Mg8C8GeN15 (C2/m), far pair; DFT-r2SCAN; d_min(Ge–Ge) 5.088 angstrom
Ga2Pt2Ca, (100)-oriented slab, film thickness ~8 Å, plane indexed on the ordered lattice, Eu replacing the outermost Ca atoms; DFT-r2SCAN; magnetic moment 0.7 μB per atom
Al3Ga3As2Sb4 (Pmm2), C_As, site fraction 1/8; DFT-r2SCAN; unit-cell edge length a 4.185 angstrom; lattice parameter b 12.64 angstrom; unit-cell edge length c 5.946 angstrom; avg. dopant–NN distance (4 neighbors) 2.041 angstrom; relative change in volume per atom -2.650 %
Si4CSnGe2 (Cm); DFT-PBEsol; bulk modulus B0 84 GPa